DFT results

Within optB88-vdW//rev-vdW-DF2, atomic fluorine adsorbed on tetragonal MoSi₂(112) with Si termination (remark: the same calculation in rev-vdW-DF2 missed its lab check on binding energies) is found to have a harmonic free energy of adsorption at 10 Pa (200 °C) of -4.58 eV, a harmonic free energy of adsorption at 10 Pa (300 °C) of -4.37 eV and a harmonic free energy of adsorption at 10 Pa (400 °C) of -4.16 eV. AlF₃ adsorbed on the Mo(321) surface was studied in RPBE//rev-vdW-DF2 (remark: the same calculation in rev-vdW-DF2 missed its lab check on binding energies), where its harmonic free energy of adsorption at 10 Pa (200 °C) equals -0.72 eV, its harmonic free energy of adsorption at 10 Pa (300 °C) equals -0.47 eV and its harmonic free energy of adsorption at 10 Pa (400 °C) equals -0.23 eV. AlH₂Cl(ads) on CoAl(110) with Al/Co termination was studied in rev-vdW-DF2 (remark: this method missed its lab check on binding energies), where its harmonic free energy of adsorption at 10 Pa (200 °C) equals -2.34 eV, its harmonic free energy of adsorption at 10 Pa (300 °C) equals -2.11 eV and its harmonic free energy of adsorption at 10 Pa (400 °C) equals -1.87 eV. Within optB88-vdW//rev-vdW-DF2, BH2OC(CH3)(CHC(CH3)(O)) adsorbed on Ir(111) (remark: the same calculation in rev-vdW-DF2 missed its lab check on binding energies; some starts fell apart, so it may be short-lived) is found to have a harmonic free energy of adsorption at 10 Pa (200 °C) of -0.54 eV, a harmonic free energy of adsorption at 10 Pa (300 °C) of -0.24 eV and a harmonic free energy of adsorption at 10 Pa (400 °C) of 0.05 eV. Within RPBE//rev-vdW-DF2, AlBr₃* on Al-terminated Al₃Ta(110) (remark: the same calculation in rev-vdW-DF2 missed its lab check on binding energies) is found to have a harmonic free energy of adsorption at 10 Pa (200 °C) of -0.17 eV, a harmonic free energy of adsorption at 10 Pa (300 °C) of 0.09 eV and a harmonic free energy of adsorption at 10 Pa (400 °C) of 0.35 eV. Within rev-vdW-DF2, Al(CH3CH(CH3)O)(N(CH3)2)2 adsorbed on Al-terminated Al3Ti(110) (remark: this method missed its lab check on binding energies) is found to have a harmonic free energy of adsorption at 10 Pa (200 °C) of -1.27 eV, a harmonic free energy of adsorption at 10 Pa (300 °C) of -0.91 eV and a harmonic free energy of adsorption at 10 Pa (400 °C) of -0.56 eV. Within rev-vdW-DF2, TiBr₃(ads) on TiN(100) with N/Ti termination (remark: this method missed its lab check on binding energies) is found to have a harmonic free energy of adsorption at 10 Pa (200 °C) of -1.94 eV, a harmonic free energy of adsorption at 10 Pa (300 °C) of -1.66 eV and a harmonic free energy of adsorption at 10 Pa (400 °C) of -1.38 eV. Within rev-vdW-DF2, Al(iPr-amd)I2 adsorbed on Al-terminated θ-CuAl2(001) (iPr-amd: N,N'-diisopropylacetamidinate) (remark: this method missed its lab check on binding energies; some starts fell apart, so it may be short-lived) is found to have a harmonic free energy of adsorption at 10 Pa (200 °C) of 0.33 eV, a harmonic free energy of adsorption at 10 Pa (300 °C) of 0.69 eV and a harmonic free energy of adsorption at 10 Pa (400 °C) of 1.04 eV. Within rev-vdW-DF2, HI/NiSi(010) (Ni/Si-terminated, axis convention b < a < c) (remark: this method missed its lab check on binding energies) is found to have a harmonic free energy of adsorption at 10 Pa (200 °C) of 0.63 eV, a harmonic free energy of adsorption at 10 Pa (300 °C) of 0.85 eV and a harmonic free energy of adsorption at 10 Pa (400 °C) of 1.06 eV. Within rev-vdW-DF2, AlBr₂I(ads) on Al₃Sc(111) with Al/Sc termination (remark: this method missed its lab check on binding energies; some starts fell apart, so it may be short-lived) is found to have a harmonic free energy of adsorption at 10 Pa (200 °C) of -0.94 eV, a harmonic free energy of adsorption at 10 Pa (300 °C) of -0.67 eV and a harmonic free energy of adsorption at 10 Pa (400 °C) of -0.42 eV. Within r2SCAN+rVV10//rev-vdW-DF2, HN(CH₃)₂ adsorbed on the W(110) surface (remark: the same calculation in rev-vdW-DF2 missed its lab check on binding energies) is found to have a harmonic free energy of adsorption at 10 Pa (200 °C) of -0.27 eV, a harmonic free energy of adsorption at 10 Pa (300 °C) of -0.01 eV and a harmonic free energy of adsorption at 10 Pa (400 °C) of 0.24 eV. SiF₃N(CH₃)₂ adsorbed on the Si-terminated (112) surface of tetragonal WSi₂ was studied in optB88-vdW//rev-vdW-DF2 (remark: the same calculation in rev-vdW-DF2 missed its lab check on binding energies), where its harmonic free energy of adsorption at 10 Pa (200 °C) equals 0.51 eV, its harmonic free energy of adsorption at 10 Pa (300 °C) equals 0.79 eV and its harmonic free energy of adsorption at 10 Pa (400 °C) equals 1.06 eV. Within r2SCAN+rVV10//rev-vdW-DF2, SiHCl3 adsorbed on Ni-terminated δ-Ni2Si(100) (axes b < a < c) (remark: the same calculation in rev-vdW-DF2 missed its lab check on binding energies; some starts fell apart, so it may be short-lived) is found to have a harmonic free energy of adsorption at 10 Pa (200 °C) of -0.57 eV, a harmonic free energy of adsorption at 10 Pa (300 °C) of -0.32 eV and a harmonic free energy of adsorption at 10 Pa (400 °C) of -0.07 eV. Within optB88-vdW//rev-vdW-DF2, CH₃CH₂CH₂CH₃(ads) on NiAl(110) with Al/Ni termination (remark: the same calculation in rev-vdW-DF2 missed its lab check on binding energies) is found to have a harmonic free energy of adsorption at 10 Pa (200 °C) of 0.67 eV, a harmonic free energy of adsorption at 10 Pa (300 °C) of 0.89 eV and a harmonic free energy of adsorption at 10 Pa (400 °C) of 1.11 eV. Within rev-vdW-DF2, cyclo[C(CCH₂)CHCHCHCH]* on Al/Ir-terminated IrAl(110) (remark: this method missed its lab check on binding energies) is found to have a harmonic free energy of adsorption at 10 Pa (200 °C) of -1.51 eV, a harmonic free energy of adsorption at 10 Pa (300 °C) of -1.19 eV and a harmonic free energy of adsorption at 10 Pa (400 °C) of -0.87 eV. Al(N(CH3)2)2(Me-amd) adsorbed on Al-terminated RuAl(100) (Me-amd: N,N'-dimethylacetamidinate) was studied in optB88-vdW//rev-vdW-DF2 (remark: the same calculation in rev-vdW-DF2 missed its lab check on binding energies), where its harmonic free energy of adsorption at 10 Pa (200 °C) equals -1.01 eV, its harmonic free energy of adsorption at 10 Pa (300 °C) equals -0.60 eV and its harmonic free energy of adsorption at 10 Pa (400 °C) equals -0.20 eV.